With HISS, we obtain for ZrSnS4 (Pmc21) a theoretical bandgap of 1.47 eV. Calculations on hexagonal Ca2RuGa3 (P63/mmc) with MS-B86bl (remark: doubtful: it includes the strain energy of another functional's geometry) yield an E_f of -0.44 eV atom⁻¹. Calculations on zirconium on the nickel site (ZrNi) (8-fold site) in rhombohedral Ti3Ni4 (R-3) (doped with 12.5% zirconium) with DFT (r2SCAN) yield a length of lattice vector a of 11.39 Å, a unit-cell parameter c of 5.101 Å, an average distance from the dopant site to its 8 nearest neighbors of 2.661 Å and a volume change per atom of 6.136 %. Calculations on rhombohedral SrAuAg2 (11-20) (R3m) (7.0 Å thick) with hybrid DFT (HSE06) yield a DOS near E_F (about ±0.2 eV) of 0.256 states/eV per atom. Calculations on tetragonal KIn2ClBr2 (I4/mmm) with DFT (r2SCAN) yield an E_f of -1.26 eV atom⁻¹. With hybrid DFT (HSE06), we obtain for vanadium on the molybdenum site in tetragonal Ti2MoPd (P4/mmm) (substituted fraction x = 1/8) a DOS near E_F (about ±0.4 eV) of 0.534 states/eV per atom. With hybrid DFT (HSE06), we obtain for a neutral Ca vacancy in CaNi3Al2 (P6/mmm) (36-atom cell, from the pure elements) (remark: doubtful: it includes the strain energy of another functional's geometry) a defect formation enthalpy ΔH_f of 2.09 eV. With N12, we obtain for Pb substituting for Al in TiNb2Ru4Al (R-3m) (1 in 4) a DOS near E_F (about ±0.4 eV) of 0.778 states/eV per atom. Calculations on monoclinic Nb6Mo5Rh (C2/m) with r²SCAN+SOC yield a DOS near E_F (about ±0.4 eV) of 0.565 states/eV per atom. With GW (G₀W₀@PBEsol), we obtain for monoclinic Li3Ba2TaN4 (001) (C2/c) (9.6 Å thick) a theoretical minimum direct energy gap of 2.249 eV. With DFT-PBEsol, we obtain for a thin (100)-oriented layer of Zr2Co2Sn (about 11 Å thick, orientation given in the ordered crystal's axes, with manganese in place of the outermost cobalt) an average nearest-neighbor distance ⟨d_NN⟩ of 2.606 Å, a thickness excluding van der Waals radii of 9.504 Å and a nearest-neighbour distance from a substitution site to the rest of the slab of 2.689 Å. Calculations on a neutral vacant germanium site (VGe) in scheelite-type UGeO4 (24 atoms per supercell) with DFT-PBEsol yield an average displacement of first-nearest-neighbor atoms away from the defect site of 0.361 Å and a maximum host-atom displacement Δr_max of 0.391 Å. With hybrid DFT (HSE06), we obtain for monoclinic ordered Ga0.5Al0.5P0.25Sb0.75 (010) (Cm) (6.3 Å thick) a theoretical bandgap of 0.59 eV. Calculations on a two-dimensional structure of ordered CrTeBr0.5I0.5 with DFT-PBEsol yield a length of lattice vector a of 3.781 Å, a unit-cell parameter b of 5.344 Å and a thickness excluding van der Waals radii of 5.998 Å. Calculations on a neutral Cu interstitial in Cs3PdH5 (P4/mbm) (36-atom cell) with DFT (r2SCAN) yield a maximum host-atom displacement Δr_max of 2.447 Å. With DFT (r2SCAN), we obtain for orthorhombic Ba5NbN4F2 (Amm2) a DOS near E_F (about ±0.4 eV) of 0.194 states/eV per atom. Calculations on the (001) surface of Fe2Pt2Ni3 (I4/mmm) (12.4 Å film) with DFT-PBEsol yield a work function φ of 4.60 eV. Calculations on a neutral vacant arsenic site (VAs) in tetragonal CuIn2AsTe2 (I-4m2) (relative to the pure elements, supercell of 30 atoms) with PBEsol+D3(BJ) (remark: doubtful: it includes the strain energy of another functional's geometry) yield a defect formation enthalpy ΔH_f of 2.43 eV. Calculations on orthorhombic MgCdZnTe3 (010) (Imm2) (8.9 Å thick) with DFT (r2SCAN) yield an ionisation energy of 5.69 eV. With hybrid DFT (HSE06), we obtain for tetragonal Fr2WOCl5 (100) (I4mm) (14.3 Å thick) a work function φ of 4.64 eV. With hybrid DFT (HSE06), we obtain for trigonal ordered Hf0.5Ti1.5C (P-3m1) a DOS near E_F (about ±0.4 eV) of 0.536 states/eV per atom. With DFT (LDA), we obtain for arsenic on the sulfur site (AsS) (site 3 of 3) in orthorhombic Pb6S5Se (Pmmm) (substituted fraction x = 1/10) (remark: doubtful: it includes the strain energy of another functional's geometry) an energy of substitution of 1.59 eV. Calculations on the (10-11) surface of SrMg2F6 (P-31m) (13.6 Å film) with DFT-PBEsol yield an ionisation energy of 8.06 eV. Calculations on orthorhombic Ta2NbAsP2 (Amm2) with DFT-PBEsol yield a V/N of 16.0 Å³/atom.